Within r2SCAN meta-GGA, Fe4InGaN2 in P-6m2, no. 187 (remark: doubtful) is found to have a volume per atom of 11.4 Å³/atom. SrPdBr6 in R-3, no. 148 (uniaxial strain ε = +2% along [1-100]) was studied in DFT-LDA, where its volume per atom equals 27.7 Å³/atom. Within SevenNet-l3i5 (machine-learned potential), IrAg7 in Fm-3m, no. 225 is found to have a volume per atom of 17.7 Å³/atom. Hf4Mo3 in R-3m, no. 166 was studied in DFT (PBEsol), where its volume per atom equals 18.2 Å³/atom. Within PET-OMat-S (machine-learned potential), β-Nb2C in P-31m (at 6 GPa) is found to have a volume per atom of 13.9 Å³/atom. Within BEEF-vdW, Cr2AgSe4 in Fd-3m, no. 227 (parallel spin alignment) is found to have a volume per atom of 22.5 Å³/atom. Within r2SCAN meta-GGA, K2HgSe2 in C2/m, no. 12 is found to have a volume per atom of 37.3 Å³/atom. Within optB86b-vdW, KNaAl2Ge2 in P4mm (at 2 GPa) is found to have a volume per atom of 22.4 Å³/atom. Within r2SCAN+D3(BJ), F (fluorine) in I4/m, no. 87 is found to have a volume per atom of 14.4 Å³/atom. Within rev-vdW-DF2, Mo2VTe6 in C2/m, no. 12 is found to have a volume per atom of 25.8 Å³/atom. Within PET-MAD-S 1.6 (machine-learned potential), Co3Ir2Si5 in C2/m, no. 12 (uniaxial strain ε = -1.6% along [100]) is found to have a volume per atom of 11.9 Å³/atom. Within r2SCAN+D3(BJ), HfSe3 (hafnium triselenide) in P21/m, no. 11 (uniaxial strain ε = -1% along [100]) is found to have a volume per atom of 23.2 Å³/atom. Within HSE06 hybrid DFT, Nb4Mo3Ni2 in P-3m1, no. 164 (uniaxial strain ε = -2.25% along [1-100]) is found to have a volume per atom of 15.5 Å³/atom. AgBC4N4 (silver tetracyanoborate) in P-43m, no. 215 (under 3 GPa pressure) was studied in B1WC, where its volume per atom equals 17.5 Å³/atom. In4N3P in Cm, no. 8 was studied in PET-MAD-S 1.6 (machine-learned potential), where its volume per atom equals 17.7 Å³/atom. Within r2SCAN meta-GGA, Ag12CuAu in Cmmm, no. 65 (uniaxial strain ε = +0.5% along [100]) is found to have a volume per atom of 16.9 Å³/atom.